Ti2IrNiSi2 (Pmn21) (-3% biaxial strain in the (100) plane) was studied in r2SCAN meta-GGA, where its electronic DOS in a window of about ±0.4 eV centered on the Fermi energy equals 0.608 states/eV per atom, its total energy per atom referenced to zero strain equals 28.06 meV per atom and its avg. in-plane stress (+ = tension) equals -11.09 GPa.

rhombohedral Ta3NbCo8 intermetallic (R3m) (no spin) was studied in LAK, where its electronic DOS in a window of about ±0.4 eV centered on the Fermi energy equals 1.257 states/eV per atom.

Within DFT-LDA, monoclinic Sn4Ge3Si5 (Cm) (-1% biaxial strain in the (010) plane) is found to have an electronic DOS in a window of about ±0.4 eV centered on the Fermi energy of 0.064 states/eV per atom, a total energy per atom referenced to zero strain of 2.385 meV per atom and an avg. in-plane stress (+ = tension) of -1.340 GPa.

orthorhombic titanium tungsten silicide Ti3WSi8 (Amm2) (+1% uniaxial strain along [100]) was studied in DFT (PBE), where its electronic DOS in a window of about ±0.4 eV centered on the Fermi energy equals 0.423 states/eV per atom, its total energy per atom referenced to zero strain equals 0.992 meV per atom and its σ_uniaxial (tensile > 0) equals 2.258 GPa.

trigonal In3Al3N2Sb4 (P3m1) was studied in DFT (PBEsol), where its electronic DOS in a window of about ±0.4 eV centered on the Fermi energy equals 0.203 states/eV per atom.

CrHf4NbN6 (P-3m1) was studied in r2SCAN+rVV10, where its electronic DOS in a window of about ±0.4 eV centered on the Fermi energy equals 0.292 states/eV per atom, its spin polarization near the Fermi level equals -4.99 % and its max. atomic spin moment ms equals 2.167 μ_B.

thiospinel NiCo2S4 was studied in r2SCAN meta-GGA, where its electronic DOS in a window of about ±0.4 eV centered on the Fermi energy equals 0.526 states/eV per atom.

Within DFT (PBEsol), HfMn6Ga6 (P6/mmm) is found to have an electronic DOS in a window of about ±0.4 eV centered on the Fermi energy of 0.954 states/eV per atom, a spin polarization near the Fermi level of 38.73 % and a max. atomic spin moment ms of 1.397 μ_B.

Within GFN1-xTB (tight binding), orthorhombic tantalum molybdenum sulfide TaMo3S8 (Imm2) (+1% uniaxial strain along [010], other dimensions held) is found to have an electronic DOS in a window of about ±0.4 eV centered on the Fermi energy of 0.320 states/eV per atom.

orthorhombic PNbAs2I2 (Imm2) was studied in DFT (PBE) (remark: doubtful: the average over energy may be far from the value at the Fermi level itself, and can even change the other way), where its electronic DOS in a window of about ±0.4 eV centered on the Fermi energy equals 0.421 states/eV per atom.

trigonal hafnium zirconium molybdenum nitride HfZr3Mo2N6 (P-3m1) (+1% biaxial strain in the (11-20) plane) was studied in DFT-LDA, where its electronic DOS in a window of about ±0.4 eV centered on the Fermi energy equals 0.422 states/eV per atom.

trigonal InAl5N3As3 (P3m1) was studied in RPBE+D3, where its electronic DOS in a window of about ±0.4 eV centered on the Fermi energy equals 0.185 states/eV per atom.

Within PBE+D3(BJ), hexagonal MoReS3Se (P-6m2) (+3% biaxial strain in the (0001) plane) is found to have an electronic DOS in a window of about ±0.4 eV centered on the Fermi energy of 0.504 states/eV per atom, a total energy per atom referenced to zero strain of 17.41 meV per atom and an avg. in-plane stress (+ = tension) of 4.540 GPa.

trigonal PbSi3C2Ge2 (P3m1) (on the lattice of SnSi3C2Ge2) was studied in GFN1-xTB (tight binding), where its electronic DOS in a window of about ±0.4 eV centered on the Fermi energy equals 0.297 states/eV per atom.

tetragonal lanthanum iron aluminum oxide La3FeAl2O9 (P4/mmm) was studied in DFT (PBE), where its electronic DOS in a window of about ±0.4 eV centered on the Fermi energy equals 0.181 states/eV per atom and its spin polarization near the Fermi level equals -57.78 %.

hexagonal molybdenum nickel phosphide Mo2Ni3P (P63/mmc) (-0.75% biaxial strain in the (10-10) plane) was studied in WC, where its electronic DOS in a window of about ±0.4 eV centered on the Fermi energy equals 0.834 states/eV per atom.

Within DFT (PBEsol), monoclinic zirconium tantalum carbide Zr2Ta5C7 (C2/m) (-1.6% uniaxial strain along [001]) is found to have an electronic DOS in a window of about ±0.4 eV centered on the Fermi energy of 0.287 states/eV per atom, a total energy per atom referenced to zero strain of 5.300 meV per atom and a σ_uniaxial (tensile > 0) of -9.472 GPa.

Within r2SCAN meta-GGA, orthorhombic tungsten titanium sulfide WTiS4 (Imma) (at 5 GPa) (remark: doubtful: the average over energy may be far from the value at the Fermi level itself, and can even change the other way) is found to have an electronic DOS in a window of about ±0.4 eV centered on the Fermi energy of 0.448 states/eV per atom.

Within PBE+rVV10L, cubic manganese selenide MnSe2 (Fd-3m) (on the lattice of MnS2) is found to have an electronic DOS in a window of about ±0.4 eV centered on the Fermi energy of 0.502 states/eV per atom, a spin polarization near the Fermi level of -9.11 % and a max. atomic spin moment ms of 2.681 μ_B. As measured, unstrained MnSe2 (cubic, Pa-3) has an ordered moment of 5 μB (for Mn, 4.2 K).

orthorhombic tungsten molybdenum telluride WMoTe4 (Pmn21) (+1% biaxial strain in the (001) plane, other dimensions held) was studied in PBE+D3(BJ) (remark: doubtful: the cells may differ in a second way, such as a distortion that only some of them made, so their differences needn't come from the stated change), where its electronic DOS in a window of about ±0.4 eV centered on the Fermi energy equals 0.341 states/eV per atom, its total energy per atom referenced to zero strain equals 3.394 meV per atom and its avg. in-plane stress (+ = tension) equals 1.807 GPa.

Ir3Co (Cmmm) was studied in DFT (PBE), where its electronic DOS in a window of about ±0.4 eV centered on the Fermi energy equals 1.158 states/eV per atom and its max. atomic spin moment ms equals 1.400 μ_B.

Within DFT-LDA, hexagonal hafnium zirconium nitride Hf3Zr5N8 (P-6m2) (+1.5% uniaxial strain along [0001]) is found to have an electronic DOS in a window of about ±0.4 eV centered on the Fermi energy of 0.270 states/eV per atom, a total energy per atom referenced to zero strain of 3.893 meV per atom and a σ_uniaxial (tensile > 0) of 7.593 GPa.

Within rev-vdW-DF2, Pb8C7Ge (P3m1) (at 6 GPa) is found to have an electronic DOS in a window of about ±0.4 eV centered on the Fermi energy of 0.210 states/eV per atom.

Within WC, rhombohedral TiMoCo4 intermetallic (R-3m) is found to have an electronic DOS in a window of about ±0.4 eV centered on the Fermi energy of 1.582 states/eV per atom, a spin polarization near the Fermi level of -18.50 % and a max. atomic spin moment ms of 0.689 μ_B.